Ge1 La1 Si4 Th2 in Amm2, No. 38 by HSE06 => volume 22.5 Å³ per atom